Crystal & Symmetry & System & Method & Result & experimental value \\
\hline
TiSi (010) & Cmmm, No. 65 & 4.1 Å slab & DFT (PBEsol) & mean distance to the nearest neighbour 2.605 Å; distance between the film's outermost nuclei 2.077 Å; shortest distance between two atoms 2.584 Å & - \\
1T-HfSe2 & P-3m1 & sheet, 4 layers & PBE+D3(BJ) & theoretical band gap 0.4 eV & HfSe2 (P-3m1): band gap 1.13 eV (n-type) \\
4H-ZnS (10-10) & - & 16.7 Å slab & HSE06@PBE & electron affinity 3.7 eV & ZnS (zincblende, F-43m): electron affinity 3.9 eV \\
SnPt3S2Se6 & P3m1 & As substituting for Se (site 6 of 6), 1 in 24 & DFT-LDA & density of states within about 0.4 eV of the Fermi level 0.184 states/eV per atom & - \\